Computed values

The V_Ge defect in germanium-I (at the measured lattice, charge -3, spin 1/2, about C1 symmetry, nucleus: Ge with 4 Ge at 2.45 to 2.49 Å, 4.31 Å from the atom with the most spin) was studied in HSE06 (remark: probably depends on the cell's size; sensitive to the k-mesh; the isotropic part lacks core polarization), where its isotropic ⁷³Ge hyperfine constant equals -9.47 MHz and its anisotropic ⁷³Ge hyperfine coupling constant b (A∥ = a + 2b) equals -2.23 MHz. Within HSE06, the N_Si defect in zincblende SiGe (space group F-43m, cubic) (an ordered alloy, charge 0, spin 1/2, about Td symmetry, nucleus: Ge with 4 Si at 2.40 to 2.41 Å, 7.05 Å from the atom with the most spin, mean of 12 alike) (remark: rough, as it's sensitive to the k-mesh; the isotropic part lacks core polarization) is found to have an isotropic ⁷³Ge hyperfine constant of -4.19 MHz and an anisotropic ⁷³Ge hyperfine coupling constant b (A∥ = a + 2b) of -0.03 MHz. The Al_Ge defect in rutile germania (space group P4_2/mnm, tetragonal) (charge 0, spin 1/2, about Cs symmetry, nucleus: Ge with 6 O at 1.83 to 2.02 Å, 2.02 Å from the atom with the most spin) was studied in DD-PBE0 on HSE06 geometries (remark: the isotropic part lacks core polarization), where its isotropic ⁷³Ge hyperfine constant equals 5.23 MHz and its anisotropic ⁷³Ge hyperfine coupling constant b (A∥ = a + 2b) equals 0.18 MHz.